Calculated properties

Calculations on the BaTiO3/Ca0.5Pb0.5Hf0.5Ti0.5O3 interface, strained to GdScO3 (001) with a dielectric-dependent hybrid + SOC yield a VBM of the first layer relative to the second layer of -0.979 eV, a theoretical band gap of the first layer of 3.199 eV and a theoretical band gap of the second layer of 3.174 eV.
Calculations on the KNbO3/CaZrO3 interface, strained to SrTiO3 (001) with a dielectric-dependent hybrid + SOC yield a VBM of the first layer relative to the second layer of 0.253 eV, a theoretical band gap of the first layer of 2.983 eV and a theoretical band gap of the second layer of 6.229 eV.
Calculations on the Ba0.5Pb0.5Zr0.5Ge0.5O3/Y0.5La0.5InO3 interface, strained to Y0.5La0.5InO3 (001) with a dielectric-dependent hybrid + SOC yield a VBM of the first layer relative to the second layer of 0.166 eV, a theoretical band gap of the first layer of 4.511 eV and a theoretical band gap of the second layer of 4.759 eV.
With HSE06 + SOC, we obtain for Hg0.1875Zn0.8125Se/GaAs0.625P0.375 on GaAs(110) a VBM of the first layer relative to the second layer of -0.491 eV, a theoretical band gap of the first layer of 1.664 eV and a theoretical band gap of the second layer of 1.548 eV.
With a dielectric-dependent hybrid + SOC, we obtain for the β-Ga1.5Al0.5O3/β-Ga1.25Al0.75O3 interface, strained to β-Ga1.25Al0.75O3 (010) (remark: this method failed a lab check: barrier for holes) a VBM of the first layer relative to the second layer of 0.050 eV.
With HSE06 + SOC, we obtain for the Ga0.875In0.125As/ZnS0.625Se0.125Te0.25 interface, strained to GaAs (110) a VBM of the first layer relative to the second layer of 0.774 eV, a theoretical band gap of the first layer of 1.108 eV and a theoretical band gap of the second layer of 2.091 eV.
Calculations on the Ge0.9375Si0.0625/Ga0.625In0.375P interface, strained to AlAs0.5P0.5 (110) with HSE06 + SOC yield a VBM of the first layer relative to the second layer of 1.001 eV and a theoretical band gap of the first layer of 0.679 eV.
With HSE06 + SOC, we obtain for Al0.3125Ga0.6875N/In0.0625Ga0.9375N on GaN(0001) (remark: this method failed a lab check: barrier for holes) a VBM of the first layer relative to the second layer of -0.316 eV.
With a dielectric-dependent hybrid + SOC, we obtain for the NaNb0.5Ta0.5O3/Na0.5K0.5NbO3 interface, strained to SrTiO3 (001) a VBM of the first layer relative to the second layer of -0.227 eV, a theoretical band gap of the first layer of 3.915 eV and a theoretical band gap of the second layer of 3.110 eV.
With a dielectric-dependent hybrid + SOC, we obtain for KTaO3/Sr0.5Pb0.5HfO3 on Sr0.5Pb0.5HfO3(001) a VBM of the first layer relative to the second layer of -0.740 eV, a theoretical band gap of the first layer of 3.545 eV and a theoretical band gap of the second layer of 4.271 eV.
With HSE06 + SOC, we obtain for the GaP0.5As0.5/Ge interface, strained to Ge (110) a VBM of the first layer relative to the second layer of -0.745 eV, a theoretical band gap of the first layer of 1.643 eV and a theoretical band gap of the second layer of 0.716 eV.
Calculations on the CdTe0.125Se0.875/AlSb0.9375As0.0625 interface, strained to InAs (110) with HSE06 + SOC yield a VBM of the first layer relative to the second layer of -0.970 eV, a theoretical band gap of the first layer of 1.232 eV and a theoretical band gap of the second layer of 1.426 eV.
With a dielectric-dependent hybrid + SOC, we obtain for BiYO3/BaZr0.5Sn0.5O3 on BiYO3(001) a VBM of the first layer relative to the second layer of 1.225 eV, a theoretical band gap of the first layer of 3.640 eV and a theoretical band gap of the second layer of 6.182 eV.
Calculations on β-Al1.5In0.5O3/β-In0.25Ga1.75O3 on β-Al0.25In0.25Ga1.5O3(010) with a dielectric-dependent hybrid + SOC (remark: this method failed a lab check: barrier for holes) yield a VBM of the first layer relative to the second layer of -0.169 eV.
Calculations on MgS0.625Se0.375/GaAs0.75Sb0.25 on InP(110) with HSE06 + SOC yield a VBM of the first layer relative to the second layer of -2.297 eV, a theoretical band gap of the first layer of 3.582 eV and a theoretical band gap of the second layer of 0.501 eV.
With a dielectric-dependent hybrid + SOC, we obtain for PbZrO3/SrSnO3 on SrSnO3(001) a VBM of the first layer relative to the second layer of 1.434 eV, a theoretical band gap of the first layer of 3.392 eV and a theoretical band gap of the second layer of 4.281 eV.
Calculations on YLuO3/SrSn0.75Ti0.25O3 on SrSn0.75Ti0.25O3(001) with a dielectric-dependent hybrid + SOC yield a VBM of the first layer relative to the second layer of 0.687 eV, a theoretical band gap of the first layer of 6.360 eV and a theoretical band gap of the second layer of 5.160 eV.
Calculations on the LaLu0.25Al0.75O3/KTaO3 interface, strained to LaLu0.25Al0.75O3 (001) with a dielectric-dependent hybrid + SOC yield a VBM of the first layer relative to the second layer of 0.511 eV, a theoretical band gap of the first layer of 5.942 eV and a theoretical band gap of the second layer of 3.865 eV.
With a dielectric-dependent hybrid + SOC, we obtain for the β-Al0.75In0.5Ga0.75O3/β-Ga2O3 interface, strained to β-Al0.75In0.5Ga0.75O3 (−201) (remark: this method failed a lab check: barrier for holes) a VBM of the first layer relative to the second layer of 0.195 eV.
Calculations on the BaTi0.75Hf0.25O3/LaScO3 interface, strained to LaScO3 (001) with a dielectric-dependent hybrid + SOC yield a VBM of the first layer relative to the second layer of 0.190 eV, a theoretical band gap of the first layer of 3.395 eV and a theoretical band gap of the second layer of 6.168 eV.
With a dielectric-dependent hybrid + SOC, we obtain for β-In0.25Ga1.75O3/β-AlIn0.25Ga0.75O3 on β-Ga2O3(−201) (remark: this method failed a lab check: barrier for holes) a VBM of the first layer relative to the second layer of 0.215 eV.
With a dielectric-dependent hybrid + SOC, we obtain for Ba0.5Sr0.5Hf0.25Ge0.75O3/K0.5Ag0.5TaO3 on GdScO3(001) a VBM of the first layer relative to the second layer of -0.003 eV, a theoretical band gap of the first layer of 3.992 eV and a theoretical band gap of the second layer of 3.583 eV.
With a dielectric-dependent hybrid + SOC, we obtain for β-Al0.5Ga1.5O3/β-Al0.75In0.25GaO3 on β-Ga2O3(010) (remark: this method failed a lab check: barrier for holes) a VBM of the first layer relative to the second layer of 0.053 eV.
With HSE06 + SOC, we obtain for the Sn0.0625Ge0.9375/Mg0.5625Zn0.4375S interface, strained to GaAs (110) a VBM of the first layer relative to the second layer of 2.808 eV, a theoretical band gap of the first layer of 0.483 eV and a theoretical band gap of the second layer of 3.650 eV.